DFT-PBEsol gives HfO2 (P42/nmc) (+0.8% biaxial strain in the (001) plane) a perpendicular strain ε<sub>⊥</sub> along the (001) normal of -0.318 %.

rev-vdW-DF2 gives CHfNNb (R3m) (remark: doubtful: it includes the strain energy of another functional's geometry) a formation energy from the elements of -1.2 eV/atom.

PET-OMat-S (machine-learned potential) gives tetragonal O<sub>3</sub>W (P4/nmm) (+1.5% shear strain between [001] and [110]) an energy relative to the unstrained structure of 0.933 meV atom⁻¹ and a τ of 1.046 GPa.

AM05 predicts that rock-salt AlN has an incompressibility of 263 GPa. When it is measured, the bulk modulus is 221 GPa (rock-salt, high-pressure phase, zero-pressure value, energy-dispersive XRD).